Calculated properties

* C₁₀H₈Cl₂Fe (space group C2/c): r²SCAN+rVV10 centroid of the occupied Cl 3p PDOS (E_VBM = 0) -4.16 eV
* Cm₄VO₄Se₄ (space group C2/m): DFT-r2SCAN conduction-band density-of-states effective mass 9.8 m0, conduction band effective density of states Nc at 300 K 7.7e+20 cm^-3, separation between the lowest conduction band and the next one of the same spin 0.00 eV, hole effective mass 2.0 m0, mdh* 5.6 m0, effective density of states in the valence band at 300 K 3.4e+20 cm^-3
* SnTe₃Y (space group C2/m): r²SCAN+rVV10 interband ε2 at 0.5 eV 1.2, interband ε2 at 0.75 eV 1.6, interband ε2 at 1 eV 2.3, interband ε2 at 1.25 eV 4.5, interband ε2 at 1.5 eV 6.9, interband ε2 at 2 eV 14
* Sr6TeS4 (space group Cmcm): r²SCAN+rVV10 average Bader volume per Sr atom 21.0 Å³, average Bader volume per Te atom 55.1 Å³, average Bader volume per S atom 36.2 Å³